Computed values

## bare Pt(111), C atom (in CH3; bonded to 3 H, and to Pt of the surface) of reacted SiMe3(NHSiMe3) (split into C5H16NSi2 (on Pt) and CH3 (on Pt)), coverage 0.94 per nm²
PBEsol ΔSCF on r2SCAN+rVV10 geometries results
remark: not checked against measurements; other products may be lower
core-level C 1s binding-energy shift (relative to C bonded to 3 H and Si in gaseous SiMe3(NHSiMe3), after adding the adsorbate-free surface's work function): -0.49 eV

## bare Al(111), C atom (in C6H18HfN3; bonded to 3 H and N; one of 6 alike) of the adsorbed product of the step Hf(NMe2)4 → Hf(NMe2)3* + NMe2*, coverage 0.91 per nm²
PBEsol ΔSCF on r2SCAN+rVV10 geometries results
remark: not checked against measurements; the product may have lower forms; the hole is probably overscreened in this small cell; a charge-transfer final state, so the main line may lie higher
core-level C 1s binding-energy shift (relative to C bonded to 3 H and N in gaseous Hf(NMe2)4, a mean over 8 such atoms, after adding the adsorbate-free surface's work function): -0.59 eV

## α-cristobalite SiO2(101) with 4.9 single silanols per nm², C atom (in C7H9Ru; bonded to H, 2 C and Ru; one of 4 alike) of the adsorbed product of the step O-H* + Ru(EtCp)(dmpd) → O-Ru(EtCp)* + Hdmpd (dmpd = 2,4-dimethylpentadienyl), coverage 0.61 per nm²
r2SCAN ΔSCF on r2SCAN+rVV10 geometries results
remark: not checked against measurements; the product may have lower forms
core-level C 1s binding-energy shift (relative to C bonded to H, 2 C and Ru in gaseous Ru(EtCp)(dmpd), C-C 1.43 Å, C-Ru 2.22 Å): 0.55 eV
initial-state part of the C 1s shift (relative to C bonded to H, 2 C and Ru in gaseous Ru(EtCp)(dmpd), C-C 1.43 Å, C-Ru 2.22 Å): 0.80 eV
final-state (screening) part of the C 1s shift (relative to C bonded to H, 2 C and Ru in gaseous Ru(EtCp)(dmpd), C-C 1.43 Å, C-Ru 2.22 Å): -0.25 eV

## Ru(0001)-(2×2) with 0.25 ML of O in hcp sites, C atom (bonded to O and Cr, and to 3 Ru of the surface; one of 3 alike) of intact adsorbed Cr(CO)6, coverage 0.99 per nm²
RPBE ΔSCF on r2SCAN+rVV10 geometries results
remark: not checked against measurements; at best metastable, as a reacted form is lower
C 1s CLS with the bare substrate's work function added, vs. gaseous Cr(CO)₆ (C site bonded to O and Cr): -2.82 eV

## pristine GaN(10-10), C atom (in C2H5Al; bonded to 2 H, C and Al) of reacted AlEt3 (split into C2H5Al (on Ga and N) and 2 × C2H5 (on Ga)), coverage 1.01 per nm²
HSE06 ΔSCF on r2SCAN+rVV10 geometries results
remark: not checked against measurements; other products may be lower
C 1s CLS (ref. C bonded to 2 H, C and Al in AlEt3 gas): -0.11 eV

## bare Cu(111) slab, C atom (in CH3; bonded to 3 H, and to 3 Cu of the surface) of the adsorbed product of the step AlMe2(OiPr) → AlMe(OiPr)* + Me*, coverage 1.14 per nm²
PBEsol ΔSCF on r2SCAN+rVV10 geometries results
remark: not checked against measurements; the product may have lower forms
C 1s core-level shift vs. C bonded to 3 H and Al in gaseous AlMe2(OiPr) (adsorbate-free surface work function added): -0.94 eV

## β-Si₃N₄(0001) surface with 6.0 NH₂ and 6.0 NH groups per nm², C atom (in C4H13N2Si; bonded to 3 H and C; one of 3 alike) of the adsorbed product of the step N-SiH2(NHtBu)* + NH2 → N-SiH(NH2)(NHtBu)* + H (earlier: SiH2(NHtBu)2 binds at N-H and loses NHtBu as tBuNH2), coverage 0.67 per nm²
PBEsol ΔSCF on r2SCAN+rVV10 geometries results
remark: not checked against measurements; the product may have lower forms
core-level C 1s binding-energy shift (relative to C bonded to 3 H and C in gaseous SiH2(NHtBu)2): -1.08 eV

## Si₀.₅Ge₀.₅(100) with OH and H coadsorbed at the Si and Ge sites, respectively, of every dimer, on alternate sides of the row, C atom (in C5H13AlO; bonded to 3 H and C; one of 2 alike) of reacted AlMe2(OiPr) (turned into C5H14AlO2 (with OH from the slab, on Si)), coverage 0.82 per nm²
r2SCAN ΔSCF on r2SCAN+rVV10 geometries results
remark: not checked against measurements; one random arrangement of the alloy; other products may be lower
chemical shift of the C 1s binding energy against C with 3 H and one C as neighbours in the free AlMe2(OiPr) molecule: -1.33 eV
initial-state part of the C 1s shift (relative to C bonded to 3 H and C in gaseous AlMe2(OiPr)): 0.41 eV
final-state part of the C 1s core-level shift relative to C bonded to 3 H and C in gas-phase AlMe2(OiPr): -1.74 eV

## Ir(111), with a quarter layer of O in fcc hollows (2×2), C atom (bonded to 2 H, N and C; one of 2 alike) of intact adsorbed HNEt2, coverage 0.98 per nm²
r2SCAN ΔSCF on r2SCAN+rVV10 geometries results
remark: not checked against measurements
core-level C 1s binding-energy shift (relative to C bonded to 2 H, N and C in gaseous HNEt2, after adding the adsorbate-free surface's work function): -0.50 eV
initial-state part of the C 1s shift (relative to C bonded to 2 H, N and C in gaseous HNEt2, after adding the adsorbate-free surface's work function): 1.70 eV
final-state (screening) part of the C 1s shift (relative to C bonded to 2 H, N and C in gaseous HNEt2, after adding the adsorbate-free surface's work function): -2.20 eV

## (111) facet of In₂O₃ in the bixbyite structure, hydroxylated to 3.4 bridging OH per nm², C atom (in C9H17N2Zr; bonded to 3 H and N; 1.8 Å above the adsorbate-free surface's top heavy atom; one of 3 alike) of the adsorbed product of the step O-H* + ZrCp(NMe2)3 → O-Zr(C5H5)(NMe2)2* + HNMe2, coverage 0.56 per nm²
r2SCAN ΔSCF on r2SCAN+rVV10 geometries results
remark: not checked against measurements; the product may have lower forms
ΔEB(C 1s) vs. gas-phase CpZr[N(CH3)2]3 (C bonded to 3 H and N): -0.94 eV
initial-state part of the C 1s shift (relative to C bonded to 3 H and N in gaseous ZrCp(NMe2)3): 0.11 eV
final-state C 1s core-level shift contribution relative to the C bonded to 3 H and N in free ZrCp(NMe2)3 molecules: -1.05 eV

## hydroxylated anatase TiO2(001), with 4.7 terminal OH per nm², C atom (in C2H6Ga; bonded to 3 H and Ga; one of 2 alike) of the adsorbed product of the step O-H* + GaMe3 → O-GaMe2* + CH4, coverage 0.78 per nm²
r2SCAN ΔSCF on r2SCAN+rVV10 geometries results
remark: not checked against measurements; the real surface's full reconstruction is left out; the product may have lower forms
C 1s core-level shift (CLS) referenced to C with 3 H and one Ga as bonded neighbors in the free TMGa molecule: -0.94 eV
C 1s initial-state shift with respect to C bound to 3 H and Ga in the gas-phase GaMe3 molecule: 0.20 eV
ΔBE_final(C 1s) vs. gas-phase GaMe3, C with 3 H and Ga neighbours: -1.14 eV

## TiN(111) slab capped by a complete layer of NH in place of the next N plane, C atom (bonded to 3 H and O; one of 4 alike) of intact adsorbed Hf(OMe)4, coverage 1.08 per nm²
r2SCAN ΔSCF on r2SCAN+rVV10 geometries results
remark: not checked against measurements; an idealized termination; the hole is probably overscreened in this small cell
core-level C 1s binding-energy shift (relative to C bonded to 3 H and O in gaseous Hf(OMe)4, after adding the adsorbate-free surface's work function): -3.26 eV
final-state (screening) part of the C 1s shift (relative to C bonded to 3 H and O in gaseous Hf(OMe)4, after adding the adsorbate-free surface's work function): -1.31 eV

## hydroxylated monoclinic HfO2(-111), with 2.3 terminal OH, 2.3 bridging OH and 2.3 H2O per nm², C atom (bonded to O and Mo; one of 6 alike) of intact adsorbed Mo(CO)6, coverage 0.76 per nm²
HSE06 ΔSCF on r2SCAN+rVV10 geometries results
remark: not checked against measurements; less sure, as electrons probably drifted into a level that the hole pulls down
core-electron binding-energy shift of C 1s relative to C bonded to O and Mo in molybdenum hexacarbonyl vapour: -0.43 eV

## bare Co(0001) slab, C atom (bonded to H and 2 C, and to Co of the surface; C-C 1.42 to 1.44 Å, C-surface Co 2.04 Å; one of 3 alike) of intact adsorbed aniline, coverage 1.19 per nm²
r2SCAN ΔSCF on r2SCAN+rVV10 geometries results
remark: not checked against measurements
core-level C 1s binding-energy shift (relative to C bonded to H and 2 C in gaseous aniline, a mean over 3 such atoms, after adding the adsorbate-free surface's work function): -0.32 eV
initial-state part of the C 1s shift (relative to C bonded to H and 2 C in gaseous aniline, a mean over 3 such atoms, after adding the adsorbate-free surface's work function): 2.44 eV
final-state (screening) part of the C 1s shift (relative to C bonded to H and 2 C in gaseous aniline, a mean over 3 such atoms, after adding the adsorbate-free surface's work function): -2.76 eV

## clean C54-TiSi₂(001), C atom (bonded to H, 2 C and Hf, and to Ti of the surface) of intact adsorbed HfCp(NMe2)3, coverage 0.64 per nm²
PBEsol ΔSCF on r2SCAN+rVV10 geometries results
remark: not checked against measurements; the thin slab distorts; the surface is metastable, as it has a lower form; partly dissociated, with a bond stretched by over 18%; at best metastable, as a reacted form is lower
core-level C 1s binding-energy shift (relative to C bonded to H, 2 C and Hf in gaseous HfCp(NMe2)3, after adding the adsorbate-free surface's work function): -1.62 eV

## SiO₂ on the polar planes of SiC (4H polytype), C atom (bonded to 3 Si at 1.84 to 1.90 Å and 1 Sb at 2.14 Å; bonded to the added Sb; 1.4 Å into the 4H-SiC from the interface at the Si face (0001) of 4H-SiC) at a Si dangling bond (backed by three C) with Sb in place of the Si (charge 0; 0.3 Å into the 4H-SiC from the interface at the Si face (0001) of 4H-SiC) in a stack
PBEsol ΔSCF on HSE06 geometries results
remark: atoms' shifts narrowly missed their lab check; one small model of the interface
ΔEB(C 1s) relative to the mean EB inside the 4H-SiC without the defect: -0.04 eV
carbon 1s chemical shift excluding final-state screening, referred to the average photoemission line inside the defect-free SiC (4H polytype): 0.07 eV
final-state shift ΔE_final(C 1s) vs. the mean line inside defect-free 4H-SiC: -0.11 eV

## hydroxylated monoclinic ZrO₂(-111) surface (4.5 bridging OH/nm²), C atom (bonded to 2 H, C and Si) of intact adsorbed Si(nPr)(OMe)3, coverage 0.75 per nm²
PBEsol ΔSCF on r2SCAN+rVV10 geometries results
remark: not checked against measurements; a bond of the surface opens
core-level C 1s binding-energy shift (relative to C bonded to 2 H, C and Si in gaseous Si(nPr)(OMe)3): -0.63 eV

## bare Si(100), with buckled dimers (p(2×2)), C atom (in C4H10N; bonded to 2 H, N and C; one of 2 alike) of reacted SiH2(NEt2)2 (split into C4H12NSi (on Si) and C4H10N (on Si)), coverage 0.42 per nm²
r2SCAN ΔSCF on r2SCAN+rVV10 geometries results
remark: not checked against measurements; other products may be lower
core-level C 1s binding-energy shift relative to C bonded to 2 H, N and C in gaseous SiH2(NEt2)2: -0.68 eV
initial-state part of the C 1s shift (relative to C bonded to 2 H, N and C in gaseous SiH2(NEt2)2): 0.85 eV
final-state (screening) part of the C 1s shift (relative to C bonded to 2 H, N and C in gaseous SiH2(NEt2)2): -1.53 eV

## 4H-silicon carbide [P6₃mc], complex formed by F incorporated on the C sublattice and Ti incorporated on the Si sublattice, 4H polytype, charge +1, on the C site with 4 Si at 1.88 to 1.90 Å and the Si site with 4 C at 1.88 to 1.89 Å, atom: C with 3 Si at 1.86 to 1.88 Å and 1 Ti at 1.98 Å, 2.0 Å from the defect
PBEsol ΔSCF on r2SCAN geometries results
remark: such values missed their lab check
C 1s XPS chemical shift vs. the equivalent site in the defect-free crystal: -0.04 eV
ΔEB(C 1s) relative to the perfect-crystal C site average: -0.06 eV

## pristine RuAl(110), C atom (bonded to H, 2 C and Ru; one of 4 alike) of intact adsorbed (benzene)(1,3-cyclohexadiene)ruthenium, coverage 1.00 per nm²
r2SCAN ΔSCF on r2SCAN+rVV10 geometries results
remark: not checked against measurements; partly dissociated, with a bond stretched by over 18%; at best metastable, as a reacted form is lower
core-level C 1s binding-energy shift (relative to C bonded to H, 2 C and Ru in gaseous Ru(C6H6)(chd), a weighted mean over 8 such atoms, after adding the adsorbate-free surface's work function): -1.05 eV
initial-state part of the C 1s shift (relative to C bonded to H, 2 C and Ru in gaseous Ru(C6H6)(chd), a weighted mean over 8 such atoms, after adding the adsorbate-free surface's work function): 1.16 eV
final-state (screening) part of the C 1s shift (relative to C bonded to H, 2 C and Ru in gaseous Ru(C6H6)(chd), a weighted mean over 8 such atoms, after adding the adsorbate-free surface's work function): -2.21 eV

## hydroxylated α-Al₂O₃(0001) termination with 15.3 μ-OH/nm², C atom (in a molecule with no bond to the surface; bonded to 2 C; one of 2 alike) of intact adsorbed 3-hexyne, coverage 0.73 per nm²
r2SCAN ΔSCF on r2SCAN+rVV10 geometries results
remark: not checked against measurements
core-level C 1s binding-energy shift (relative to C bonded to 2 C in gaseous hexyne): -0.69 eV
initial-state part of the C 1s shift (relative to C bonded to 2 C in gaseous hexyne): 0.20 eV
final-state (screening) part of the C 1s shift (relative to C bonded to 2 C in gaseous hexyne): -0.89 eV

## amorphous Ta₂O₅ with 4.7 OH groups/nm², C atom (in C12H29N3Ta; bonded to 3 H and C; one of 7 alike) of the adsorbed product of the step O-H* + Ta(NtBu)(NEt2)3 → O-Ta(NtBu)(NEt2)2* + HNEt2, coverage 0.79 per nm²
PBEsol ΔSCF on r2SCAN+rVV10 geometries results
remark: not checked against measurements; one small patch, and a learned potential made the glass; the surface is metastable, as it has a lower form; the product may have lower forms
core-level C 1s binding-energy shift (relative to C bonded to 3 H and C in gaseous Ta(NtBu)(NEt2)3, C-C 1.53 Å): -0.98 eV

## distorted form of the adsorbate-free c-TaN(100) surface, C atom (bonded to N and 3 C; one of 2 alike) of intact adsorbed W(NtBu)2(NMe2)2, coverage 0.65 per nm²
RPBE ΔSCF on r2SCAN+rVV10 geometries results
remark: not checked against measurements; the thin slab distorts; the surface is metastable, as it has a lower form; the slab is probably too thin, so it may be 0.4 eV off; at best metastable, as a reacted form is lower; a bond of the surface opens; the hole is probably overscreened in this small cell; a charge-transfer final state, so the main line may lie higher
core-level C 1s binding-energy shift (relative to C bonded to N and 3 C in gaseous W(NtBu)2(NMe2)2, after adding the adsorbate-free surface's work function): -0.91 eV

## pristine InP(110), C atom (in C2H5; bonded to 3 H and C) of the adsorbed product of the step ZnEt2 → ZnEt* + Et*, coverage 0.68 per nm²
PBEsol ΔSCF on r2SCAN+rVV10 geometries results
remark: not checked against measurements; the product may have lower forms
C 1s chemical shift with respect to C bonded to 3 H and C in diethylzinc vapor: -1.18 eV